Simulation summary

Within SCAN, PdNi (space group P-6m2) is found to have a density of states within about 0.4 eV of the Fermi level of 1.146 states/eV per atom, a spin polarisation near the Fermi level of -75.01 % and a largest spin moment on one atom of 0.972 μB.
Antimony substituting for selenium (SbSe) in Hf2ZrS5Se (space group P3m1, #156) (1 out of 4) was studied in DFT-LDA (remark: doubtful: the moment doesn't fit the electron count, so bands are partly filled on this k-mesh), where its net spin moment of the cell equals 0.556 μB and its largest spin moment on one atom equals 0.104 μB.
A (100)-oriented surface of Nb2CN (space group Imm2, #44) (7.5 Å thick layer) was studied in PET-OMat-S (machine-learned potential), where its surface energy equals 2.7 J/m2.
A neutral indium-site vacancy (VIn) in CuIn2O4 (space group I41/amd, #141) (28 atoms per supercell, pure elements as reference) was studied in DFT (PBEsol), where its formation energy equals 6.1 eV.
Within PET-OMat-S (machine-learned potential), a (001)-oriented surface of theta-aluminum oxide (22.0 Å thick layer) is found to have a surface energy of 1.5 J/m2. Experiment gives Al2O3 (phase not stated) a mean surface energy of 0.9 J/m².
A (100)-oriented surface of BaMgSi (space group P4/nmm, #129) (11.5 Å thick layer) was studied in r2SCAN meta-GGA, where its work function equals 2.9 eV.
Nitrogen substituting for phosphorus (NP) (next to 3 Al and 1 P) in ordered Ga0.5Al0.5P (space group R3m, #160) (1 out of 14) was studied in DFT (PBE), where its substitution energy equals 0.3 eV.
The (100) surface of TiSiO4 (space group Cmmm) (6.2 Å film) was studied in DFT (PBEsol), where its calculated smallest direct gap equals 3.470 eV.
Within PET-MAD-S 1.6 (machine-learned potential), ordered Zn0.5Cd0.5S0.5Se0.25Te0.25 (space group Pm, #6) is found to have a volume of 25 Å³/atom.
Within DFT (PBEsol), a (11-20)-oriented surface of ordered Cd0.5Hg0.5Se0.25Te0.75 (space group P3m1, #156) (11.3 Å thick layer) is found to have a calculated smallest direct gap of 0.802 eV.
Within DFT (PBEsol), thallium substituting for lead (TlPb) in a sheet of lead(II) iodide (PbI2) (1 out of 12) is found to have an ionization potential of 5.8 eV.
Within DFT (PBE), a neutral carbon-site vacancy (VC) in TiNbCN (space group P4/mmm, #123) (supercell size: 32 atoms) is found to have a mean outward shift of the defect site's first shell of neighbours of 0.080 Å and a largest shift of a host atom of 0.084 Å.